the reaction TiH(NH2)F* → TiHF* + NH2* on N/Ti-terminated TiN(100) was studied in rev-vdW-DF2, where its stretched Ti-N bond length in the TS geometry (bond breaking) equals 3.06 Å, its absolute value of the transition-state imaginary frequency, frozen slab equals 118 cm⁻¹, its q_ads(TS), net Bader charge equals -0.62 e and its zero-point energy contribution to the forward activation barrier equals -0.02 eV.